{"formula": "ThW2SiC", "sg": "Cmcm", "xc": "r²SCAN", "magnetic moment [μB per atom]": 0.00}
{"formula": "Ti2VMo2Tc2", "sg": "R-3m", "xc": "r²SCAN", "magnetic moment [μB per atom]": 0.00}
{"formula": "AlF3", "sg": "Pmmn", "xc": "r²SCAN", "magnetic moment [μB per atom]": 0.00}
{"formula": "LiCuNi8Co8Ga6O32", "sg": "P-4m2", "xc": "r²SCAN", "remark": "the magnetic order is undecided", "magnetic moment [μB per atom]": 0.21}
{"formula": "cubic perovskite BaCrO3", "sg": "Pm-3m", "xc": "r²SCAN", "magnetic moment [μB per atom]": 0.00}
{"formula": "YAgSb2", "sg": "P4/nmm", "xc": "r²SCAN", "magnetic moment [μB per atom]": 0.00}
{"formula": "YbMg2N2", "sg": "P-3m1", "xc": "r²SCAN", "magnetic moment [μB per atom]": 0.00}
{"formula": "Pt2Cu", "sg": "P-3m1", "xc": "r2SCAN+rVV10", "magnetic moment [μB per atom]": 0.00}
{"formula": "Mn2BeSi3", "sg": "I41md", "xc": "r²SCAN", "magnetic moment [μB per atom]": 0.00}
{"formula": "fcc Ni", "xc": "r²SCAN", "magnetic moment [μB per atom]": 0.74, "experiment": "saturation moment per atom = 0.6 μB (bulk)"}
{"formula": "Ni30OsSi9", "sg": "Cm", "xc": "r²SCAN", "magnetic moment [μB per atom]": 0.17}
{"formula": "CaAl4", "sg": "I4/mmm", "xc": "r²SCAN", "magnetic moment [μB per atom]": 0.00}
{"formula": "BiSbSiO5", "sg": "P21", "xc": "r²SCAN", "magnetic moment [μB per atom]": 0.00}
{"formula": "TlCa2V3O10", "sg": "P21/m", "xc": "HSE06", "magnetic moment [μB per atom]": 0.00}
{"formula": "VRu3", "sg": "C2/m", "xc": "r²SCAN", "magnetic moment [μB per atom]": 0.00}
{"formula": "Bi3In2O2F11", "sg": "Pnma", "xc": "r2SCAN+rVV10", "magnetic moment [μB per atom]": 0.00}